DFT results

rVV10 predicts that Nb-site Ta in Zr3NbTe8 in R-3m (substituted fraction x = 1/4) has a substitution energy of 0.27 eV.
PBEsol gives B substituting for Si in orthorhombic Ba2SiO4 in Pnma (1 in 4) a substitution energy of 3.77 eV.
HSE06+D3(BJ) predicts that Ga-site Si (next to 1 Au and 4 Te) in AuGaTe2 in P1 (substituted fraction x = 1/8) has a substitution energy of 1.23 eV.
r2SCAN gives Ga-site Si in BaPd3Ga2 in P6/mmm (substituted fraction x = 1/12) a substitution energy of 0.25 eV.
PBEsol predicts that B substituting for C (site 1 of 4) in SnSi7C8 in C2 (1 in 24) (remark: doubtful: the cell isn't fully relaxed) has a substitution energy of 2.00 eV.
BEEF-vdW predicts that Sn-site Bi in PbSnO3 in R-3 (substituted fraction x = 1/8) (remark: doubtful: it includes the strain energy of another functional's geometry) has a substitution energy of 2.58 eV.
PBEsol predicts that Sn-site Ti in CaBi2SnO6 in R3 (substituted fraction x = 1/4) has a substitution energy of -4.20 eV.
BLYP gives O-site P (next to 2 Cu) in Sr2CuO3 in Immm (substituted fraction x = 1/15) (remark: doubtful: it includes the strain energy of another functional's geometry) a substitution energy of 5.37 eV.
HSE06 predicts that Pt substituting for Ni in Ru2NiB2 in P4/mbm (1 in 8) (remark: doubtful: it includes the strain energy of another functional's geometry) has a substitution energy of 0.75 eV.
BLYP predicts that Hg-site Ag in CdHgZnS3 in P2_1 (substituted fraction x = 1/6) (remark: doubtful: it includes the strain energy of another functional's geometry) has a substitution energy of 1.23 eV.
AM05 gives a substitutional Bi impurity in Cu (substituted fraction x = 1/27) (remark: doubtful: it includes the strain energy of another functional's geometry) a substitution energy of 1.67 eV.
mBEEF predicts that Sc-site W in ScHfZr2N in P2/m (substituted fraction x = 1/6) (remark: doubtful: it includes the strain energy of another functional's geometry) has a substitution energy of 0.64 eV.
N12 gives S-site As (site 2 of 2) in TiSn4S2Se8 in P3m1 (substituted fraction x = 1/6) (remark: doubtful: it includes the strain energy of another functional's geometry) a substitution energy of 1.52 eV.
PET-OMAD-S (machine-learned potential) gives Sn-site In (site 1 of 2) in Pd12AgSn3 in P4/mmm (substituted fraction x = 1/6) a substitution energy of 0.30 eV.
PBEsol predicts that Se-site As (site 1 of 3) in Be2ZnSe3 in Cc (substituted fraction x = 1/18) has a substitution energy of 2.32 eV.
PBEsol predicts that Pt-site Co in Fr2PtH2 in I4/mmm (substituted fraction x = 1/5) has a substitution energy of 2.71 eV.
rMS-RPBEl gives Ge substituting for Sc in rock-salt ScSe in Fm-3m (1 in 16) (remark: doubtful: it includes the strain energy of another functional's geometry) a substitution energy of 3.24 eV.
r2SCAN+D3(BJ) predicts that I-site Te (5-fold site) in KSnFI2 in P2_1/m (substituted fraction x = 1/12) has a substitution energy of 1.94 eV.
HSE06 predicts that Fe-site Ni in monoclinic FeAsO4 (substituted fraction x = 1/8) (remark: not the ground state; doubtful: it includes the strain energy of another functional's geometry) has a substitution energy of 2.84 eV.
optB88-vdW predicts that Zn substituting for Bi (site 3 of 4) in Bi4Ta2O11 in P-1 (1 in 8) (remark: doubtful: it includes the strain energy of another functional's geometry) has a substitution energy of 1.30 eV.
SevenNet-0 (machine-learned potential) predicts that Al substituting for Ge in IrNiGe2Si2 in R-3m (1 in 8) has a substitution energy of -0.93 eV.
r2SCAN+SOC predicts that Sn substituting for In in Ni9InSb2 in P4/mmm (1 in 4) (remark: doubtful: it includes the strain energy of another functional's geometry) has a substitution energy of -0.19 eV.
LDA gives Mg substituting for Ni in Ni in Fm-3m (1 in 27) (remark: doubtful: it includes the strain energy of another functional's geometry) a substitution energy of -0.15 eV.
HSE06 gives Ir substituting for Ru in Sc4RuZnGa2 in R-3m (1 in 4) a substitution energy of -0.72 eV.